Computed values

Calculations on O* on strained Ni(111) (ε = +2.7%) with the mean of r2SCAN and BEEF-vdW yield a O adsorption energy at 1/4 ML of -2.50 eV, a O adsorption energy from 1/4 to 1/2 ML of -1.65 eV, a O adsorption energy from 1/2 to 1 ML of -0.204 eV and an energy of swapping the top two layers under oxygen of 0.00 eV/atom.

Calculations on oxygen on Pt(111) with BEEF-vdW (VASP) yield a O adsorption energy at 1/4 ML of -1.00 eV, a O adsorption energy from 1/4 to 1/2 ML of -0.476 eV, a O adsorption energy from 1/2 to 1 ML of 0.538 eV, a change in work function at 1/4 ML of 0.22 eV and a upright O vibration at 1/4 ML of 432 cm⁻¹.

With r2SCAN (VASP), we obtain for O* on strained Ir(111) (ε = -3%) a O adsorption energy at 1/4 ML of -1.53 eV, a O adsorption energy from 1/4 to 1/2 ML of -1.13 eV, a O adsorption energy from 1/2 to 1 ML of 0.116 eV and a change in work function at 1/4 ML of 0.46 eV.